Simulation summary

## YSb<sub>2</sub>O<sub>4</sub>Cl in P4/mmm, No. 123
r2SCAN meta-GGA results
ρ: 5.73 g/cm^3
crystal binding energy relative to isolated atoms: 4.94 eV per atom

## CsInGe<sub>2</sub>Te<sub>6</sub> in P1, No. 1
r²SCAN+rVV10 results
total magnetic moment per atom: 0.00 μ_B/atom

## NiPdF<sub>4</sub> in P2<sub>1</sub>/c, No. 14
r2SCAN meta-GGA results
total magnetic moment per atom: 0.00 μ_B/atom

## NaNO in P-1, No. 2
r²SCANh results
computed lowest direct bandgap: 3.62 eV
ρ: 2.55 g/cm^3
E<sub>hull</sub> (compound itself excluded from the hull): 105 meV per atom
expt.: NaNO (phase not stated): density 2.466 g/cm³ (303 K)

## H<sub>5</sub>BNCl in Cmc2<sub>1</sub>, No. 36
diffusion Monte Carlo on cohesion (with LDA's fixed nodes, against r²SCAN+rVV10) results
ΔE<sub>coh</sub> (DMC − DFT): -0.02 eV per atom

## Tl<sub>2</sub>MoCl<sub>5</sub> in I4/mcm, No. 140
r²SCAN+U+rVV10 results
V/N: 27.3 Å3/atom

## PbS in P2<sub>1</sub>/m, No. 11
r2SCAN meta-GGA results
ΔH<sub>f</sub>: -0.54 eV per atom
expt.: PbS (Fm-3m): formation enthalpy -100 kJ/mol (298 K)

## trigonal Cs<sub>3</sub>Sb<sub>2</sub>Cl<sub>9</sub> in P-3m1, No. 164
r²SCAN+rVV10 results
ρ: 3.55 g/cm^3
E<sub>hull</sub> (compound itself excluded from the hull): -17 meV per atom
crystal binding energy relative to isolated atoms: 3.13 eV per atom

## InAlN2 in I-42d
HSE06 hybrid DFT results
computed lowest direct bandgap: 2.57 eV
expt.: Al0.5In0.5N (alloy, wurtzite, P63mc): optical gap 2.56 eV (film, sputtered on sapphire, degenerate n-type 10^20-10^21 cm-3, Burstein-Moss shifted)

## RbMnO2 in Cmcm
r²SCAN+rVV10 results
largest atom-resolved magnetic moment: 3.06 μ_B
volume magnetization μ<sub>0M</sub>: 0.00 T
min(E<sub>non</sub>-FM) − E<sub>FM</sub>: -78.5 meV per magnetic atom

## AcPdSb in F-43m, No. 216
HSE06 hybrid DFT results
computed lowest direct bandgap: 1.19 eV

## PbFCl-type EuOCl in P4/nmm, No. 129
r2SCAN meta-GGA results
ρ: 6.33 g/cm^3
E<sub>hull</sub> (compound itself excluded from the hull): -88 meV per atom
crystal binding energy relative to isolated atoms: 5.00 eV per atom
density of states at the Fermi energy: 0.24 per eV per atom
expt.: density 6.42 g/cm³